With LDA, we obtain for Cu₂STe (P4̄m2) ((100) plane strained biaxially by +1.6%) a calculated VBM–CBM gap of 0.00 eV. With PBEsol+DMFT, we obtain for Mo₄W₅ (P3̄m1) a calculated VBM–CBM gap of 0.00 eV. Calculations on CoNi₂Al (R3̄m) (fixed CoNi₂Cu cell) with PBEsol+DMFT yield a calculated VBM–CBM gap of 0.00 eV. With HSE06, we obtain for La₂LiZnSi₂ (P6̄m2) (fixed La₂CuZnSi₂ cell) a calculated VBM–CBM gap of 0.00 eV. Calculations on Sn₇Se₅Te₂ (R3̄m) with PBEsol yield a calculated VBM–CBM gap of 0.00 eV. With SCAN+rVV10, we obtain for CdB₂O₄ (cadmium metaborate) (Cccm) a calculated VBM–CBM gap of 3.69 eV. Calculations on MgCd₂Zn₂S₅ (Imm2) (ε_biax = +1% in the (001) plane, all other strains zero) with HSEsol yield a calculated VBM–CBM gap of 2.66 eV. Calculations on SnZn₃SeTe₃ (R3m) with HSE06 yield a calculated VBM–CBM gap of 0.00 eV.